Formula, Space group, Theory, Remark, Energy relative to the composition-weighted average of NiAl7 and PtAl7 in their C2/m forms [meV/atom]
NiPtAl14, Cmmm, DFT-PBE, doubtful: it includes the strain energy of another functional's geometry, 1.807